Calculated properties

Q: What does PBEsol+DMFT give for cubic TaIrCo4 (space group F-43m, no. 216)?
A: The maximum PM-phase persistent d-shell moment is 0.588 Bohr magnetons, the largest instantaneous d-shell moment m_inst is 1.545 Bohr magnetons and the mass enhancement m*/m is 1.792.